Crystal  Case  Functional  Remark  Result
slab model of the tetragonal HfO2 (001) surface (P42/nmc, free-standing, 2 cation layers)  3.6 × 3.6 × 5.2 Å cell setting, bare surfaces, lateral lattice parameters relaxed under symmetry constraints, areas from the unrelaxed slab  HSE06 on r2SCAN+rVV10 geometries  not checked against measurements; keeps its phase only while its symmetry is held  surface energy (mean of both faces) 0.59 J m⁻²; relative energy with the bulk monoclinic (P21/c) phase set to zero 625.8 meV per cation; absolute difference in E_vac between the top and bottom surfaces 0.00 eV
a free-standing (011) film of 7 cation layers cut from non-polar orthorhombic (Pbcn) Hf0.5Zr0.5O2  indexed on a 4.9 × 5.7 × 5.2 Å cell, Hf and Zr in alternate planes, bare  r2SCAN+rVV10  not checked against measurements  surface energy (mean of both faces) 1.93 J m⁻²; relative energy with the bulk monoclinic (P21/c) phase set to zero 790.3 meV per cation; bulk energy difference ΔE, parent phase minus monoclinic (P21/c) phase 131.9 meV per cation; absolute difference in E_vac between the top and bottom surfaces 0.25 eV